Calculated properties

Ba2Fe2O5 (Imma)
functional: r2SCAN+U
rms displacement at 298 K (Ba, a): 0.084 Å
rms displacement at 298 K (Ba, b): 0.074 Å
rms displacement at 298 K (Ba, c): 0.081 Å
rms displacement at 298 K (Fe, a): 0.068 Å
rms displacement at 298 K (Fe, b): 0.088 Å
rms displacement at 298 K (Fe, c): 0.072 Å

orthorhombic Li₂NiO₂
functional: r2SCAN+U
rms displacement at 298 K (Li, a): 0.099 Å
rms displacement at 298 K (Li, b): 0.094 Å
rms displacement at 298 K (Li, c): 0.105 Å
rms displacement at 298 K (Ni, a): 0.054 Å
rms displacement at 298 K (Ni, b): 0.079 Å
rms displacement at 298 K (Ni, c): 0.062 Å

monoclinic S₃SbSc (P2₁/m, no. 11)
functional: r2SCAN+rVV10
rms displacement at 298 K (Sc, a): 0.089 Å
rms displacement at 298 K (Sc, b): 0.089 Å
rms displacement at 298 K (Sc, c): 0.109 Å
rms displacement at 298 K (Sb, a): 0.096 Å
rms displacement at 298 K (Sb, b): 0.091 Å
rms displacement at 298 K (Sb, c): 0.115 Å

hexagonal O₉Sb₂Si₃ (P6₃/m, no. 176)
functional: r2SCAN+rVV10
rms displacement at 298 K (Sb, c): 0.076 Å
rms displacement at 298 K (Sb, perpendicular to c): 0.082 Å
rms displacement at 298 K (Si, c): 0.085 Å
rms displacement at 298 K (Si, perpendicular to c): 0.068 Å
rms displacement at 298 K (O, c): 0.121 Å
rms displacement at 298 K (O, perpendicular to c): 0.101 Å

orthorhombic Se₂Th (Pnma, no. 62)
functional: r2SCAN+rVV10
rms displacement at 298 K (Th, a): 0.086 Å
rms displacement at 298 K (Th, b): 0.087 Å
rms displacement at 298 K (Th, c): 0.090 Å
rms displacement at 298 K (Se, a): 0.088 Å
rms displacement at 298 K (Se, b): 0.096 Å
rms displacement at 298 K (Se, c): 0.088 Å

monoclinic Ni₂O₆Rb₂Te (C2/m, no. 12)
functional: r2SCAN+U
rms displacement at 298 K (Te, a): 0.060 Å
rms displacement at 298 K (Te, b): 0.055 Å
rms displacement at 298 K (Te, c): 0.069 Å
rms displacement at 298 K (O, a): 0.080 Å
rms displacement at 298 K (O, b): 0.077 Å
rms displacement at 298 K (O, c): 0.086 Å

trigonal MoSeTe₃W (P3m1, no. 156)
functional: r2SCAN+rVV10
rms displacement at 298 K (Se, c): 0.075 Å
rms displacement at 298 K (Se, perpendicular to c): 0.081 Å

monoclinic Br₄CeCl₂Cs₂ (C2/m, no. 12)
functional: r2SCAN+rVV10
rms displacement at 298 K (Br, a): 0.189 Å
rms displacement at 298 K (Br, b): 0.162 Å
rms displacement at 298 K (Br, c): 0.181 Å
rms displacement at 298 K (Cl, a): 0.163 Å
rms displacement at 298 K (Cl, b): 0.227 Å
rms displacement at 298 K (Cl, c): 0.192 Å

monoclinic Ca₅N₂S₂ (C2/m, no. 12)
functional: r²SCAN
rms displacement at 298 K (S, a): 0.087 Å
rms displacement at 298 K (S, b): 0.090 Å
rms displacement at 298 K (S, c): 0.103 Å

orthorhombic I₂Sr (Pnma, no. 62)
functional: r2SCAN+rVV10
rms displacement at 298 K (Sr, a): 0.144 Å
rms displacement at 298 K (Sr, b): 0.139 Å
rms displacement at 298 K (Sr, c): 0.140 Å
rms displacement at 298 K (I, a): 0.139 Å
rms displacement at 298 K (I, b): 0.154 Å
rms displacement at 298 K (I, c): 0.137 Å

Zr3ON (R-3)
functional: r²SCAN
rms displacement at 298 K (Zr, c): 0.057 Å
rms displacement at 298 K (Zr, perpendicular to c): 0.056 Å
rms displacement at 298 K (O, c): 0.065 Å
rms displacement at 298 K (O, perpendicular to c): 0.072 Å
rms displacement at 298 K (N, c): 0.064 Å
rms displacement at 298 K (N, perpendicular to c): 0.064 Å

MnCr(PO4)2 (P21/m)
functional: r2SCAN+U
rms displacement at 298 K (Mn, a): 0.070 Å
rms displacement at 298 K (Mn, b): 0.067 Å
rms displacement at 298 K (Mn, c): 0.067 Å
rms displacement at 298 K (Cr, a): 0.067 Å
rms displacement at 298 K (Cr, b): 0.064 Å
rms displacement at 298 K (Cr, c): 0.064 Å

NiCoMnF6 (P42nm)
functional: r2SCAN+U
rms displacement at 298 K (F, c): 0.092 Å
rms displacement at 298 K (F, perpendicular to c): 0.116 Å

KNdPdO3 (C2/m)
functional: r²SCAN
rms displacement at 298 K (K, a): 0.103 Å
rms displacement at 298 K (K, b): 0.125 Å
rms displacement at 298 K (K, c): 0.106 Å
rms displacement at 298 K (Nd, a): 0.062 Å
rms displacement at 298 K (Nd, b): 0.071 Å
rms displacement at 298 K (Nd, c): 0.091 Å

double perovskite Ca2FeOsO6 (P21/c)
functional: r2SCAN+U
rms displacement at 298 K (Ca, a): 0.081 Å
rms displacement at 298 K (Ca, b): 0.078 Å
rms displacement at 298 K (Ca, c): 0.082 Å
rms displacement at 298 K (Fe, a): 0.067 Å
rms displacement at 298 K (Fe, b): 0.066 Å
rms displacement at 298 K (Fe, c): 0.064 Å

monoclinic LaLi₃Se₆Y₂ (C2/m, no. 12)
functional: r²SCAN
rms displacement at 298 K (Y, a): 0.092 Å
rms displacement at 298 K (Y, b): 0.090 Å
rms displacement at 298 K (Y, c): 0.113 Å
rms displacement at 298 K (Se, a): 0.103 Å
rms displacement at 298 K (Se, b): 0.102 Å
rms displacement at 298 K (Se, c): 0.104 Å